Computed values

- face-centered cubic Ba: PET-OMAD-S (machine-learned potential) E − E_bcc -5.09 meV/atom
- Zn3SSe2 (P-3m1, No. 164): GGA-PBEsol (remark: doubtful) electronic DOS in a window of about ±0.2 eV centered on the Fermi energy 0.293 states/eV per atom
- SnHfO4 (I41/a, No. 88): MACE-MPA-0 (machine-learned potential) atomic volume 11.6 Å³ per atom
- SnSi3CGe3 (Cm): GGA-PBEsol min. Sn–1NN distance 2.251 Å, distance from Sn to its farthest first-shell neighbor 2.251 Å